DFT results

r2SCAN predicts that Mg4Sr3Ba2 (#164) has a magnetization of 0.024 T and a spin polarisation P(EF) of 14 %. r2SCAN predicts that La4Y5 (I4/mmm) has a magnetization of 0.072 T and a spin polarisation P(EF) of 33 %.